trigonal V10Ge7 [P-31m]; LDA (remark: doubtful: it includes the strain energy of another functional's geometry); energy of formation: -0.38 eV/atom
triclinic ordered GaTe0.25Se0.375S0.375 [P1], neutral Te vacancy (site 2 of 2), 32-atom cell, μi = μi(pure element); MACE-MPA-0+D3(BJ) (machine-learned potential); defect formation energy: 1.53 eV